Computed values

compound	case	theory	remark	result
single gas-phase pair of neutral Cl and Kr atoms	lowest electronic state found, relative to the separated-atom limit	scalar-relativistic MP2	not checked against measurements	two-body interaction energy at 0.9 Å separation 186.2 eV; two-body interaction energy at 1 Å separation 125.5 eV; two-body interaction energy at 1.1 Å separation 83.38 eV; two-body interaction energy at 1.2 Å separation 55.46 eV; two-body interaction energy at 1.3 Å separation 37.36 eV; two-body interaction energy at 1.4 Å separation 25.77 eV
single gas-phase pair of neutral P and Hg atoms	lowest electronic state found, relative to the separated-atom limit	scalar-relativistic ωB97M-V	not checked against measurements	two-body interaction energy at 0.6 Å separation 966.5 eV; two-body interaction energy at 0.7 Å separation 579.7 eV; two-body interaction energy at 0.8 Å separation 356.4 eV; two-body interaction energy at 0.9 Å separation 220.4 eV; two-body interaction energy at 1 Å separation 137.6 eV; two-body interaction energy at 1.1 Å separation 87.36 eV